First-principles data

compound, space group, case, functional, remark, result
AlSb, F-43m, "recoiling Sb atom, bonded to 4 Al, 144-atom cell at 0 K, kicked along [1 0.08 0.09], 55° from pointing at a bonded neighbour, on a line that passes 1.6 Å from the Al atom 4.9 Å ahead, one trajectory after a recoil of 14.3 eV", r2SCAN molecular dynamics, -, recoil atom displacement after 861.98 fs 5.25 Å
SiO2, -, "recoiling O atom, α-quartz structure, bonded to 2 Si, 180-atom cell at 0 K, kicked about 3° off the line of one of its bonds, towards that neighbour, 3° from pointing at a bonded neighbour, 71° from the c axis, on a line that passes 0.1 Å from the Si atom 1.6 Å ahead, one trajectory after a recoil of 51.4 eV", r2SCAN molecular dynamics, the pseudopotentials are a few % off in the closest collision, recoil atom displacement after 27.94 fs 1.21 Å; recoil atom displacement after 41.18 fs 1.83 Å; recoil atom displacement after 63.21 fs 2.55 Å; recoil atom displacement after 93.91 fs 3.35 Å; recoil atom displacement after 141.69 fs 3.58 Å; recoil atom displacement after 209.75 fs 3.96 Å